DFT results

## MoN2 in P-6m2, at 10 GPa
DFT (r2SCAN) results
volume: 9.2 Å³/atom

## Hf₂V₃Mn in R3̄m
MACE-MPA-0 (machine-learned potential) results
lowest optical phonon at the zone centre (negative if imaginary): 119.5 cm⁻¹

## BiInSb2S6 in Cm, at 4 GPa
HSE06+D3(BJ) results
volume: 21.6 Å³/atom

## Ag₄Se₃ in I4₁/amd
DFT (LDA) results
calculated band gap: 0.00 eV

## WIn₂SbO₈ in Cmmm
DFT (LDA) results
remark: doubtful: it includes the strain energy of another functional's geometry
formation energy: -2.03 eV/atom

## LiAg₃TiSe₃S in R3m
DD-RSH-CAM results
calculated band gap: 2.78 eV

## Ba2Al3GaTe8 in P-42m
N12 results
electron effective mass: 0.31 m_e

## Au₃Zn in Cmmm
hybrid DFT (HSE06) results
density of states within about 0.2 eV of the Fermi level: 0.255 states/eV per atom
mean Fermi velocity: 10.86 10⁵ m/s

## SrCa₂As₂ in P3̄m1, +2.4% biaxial strain in the (0001) plane
mBEEF results
calculated smallest direct gap: 2.301 eV

## CdInPS in R3m
DFT (r2SCAN) results
volume: 25.6 Å³/atom

## Mo₅Si in Cmmm
DFT (LDA) results
density of states within about 0.4 eV of the Fermi level: 0.802 states/eV per atom

## Rb₂K₂Sr₃CaSb₄ in Fmm2
optB88-vdW results
formation energy: -0.84 eV/atom